{"compound": "Hf1 P2 Sc1", "space_group": "#141", "system": "(110) surface, film thickness 3.7 Å", "method": "r²SCAN", "surface energy [J/m2]": 1.51}
{"compound": "NiAs-type aluminum monophosphide", "system": "(11-20) surface, film thickness 5.4 Å", "method": "HSE", "remark": "doubtful: it includes the strain energy of another functional's geometry", "surface energy [J/m2]": 1.11}
{"compound": "Fe4 P2 Sc1", "space_group": "#136", "system": "(001) surface, film thickness 8.8 Å", "method": "r²SCAN", "remark": "doubtful: it includes the strain energy of another functional's geometry", "surface energy [J/m2]": 1.92}
{"compound": "Ta2WCo9", "space_group": "P-3m1", "system": "(0001) surface, 18.6 Å film", "method": "PET-OMat-S (machine-learned potential)", "surface energy [J/m2]": 2.40}
{"compound": "NdCo2B2", "space_group": "I4/mmm", "system": "(100) surface, 3.5 Å film", "method": "PET-OMat-S (machine-learned potential)", "surface energy [J/m2]": 2.29}
{"compound": "Ge2 Ni1 Pt1", "space_group": "#11", "system": "(010) surface, film thickness 9.0 Å", "method": "r²SCAN", "surface energy [J/m2]": 1.45}
{"compound": "HfTaGe", "space_group": "P4/nmm", "system": "(001) surface, 7.4 Å film", "method": "HSE", "remark": "doubtful: it includes the strain energy of another functional's geometry", "surface energy [J/m2]": 2.37}
{"compound": "Ir1 Ti3", "space_group": "#225", "system": "(110) surface, film thickness 11.0 Å", "method": "GGA-PBEsol", "surface energy [J/m2]": 2.24}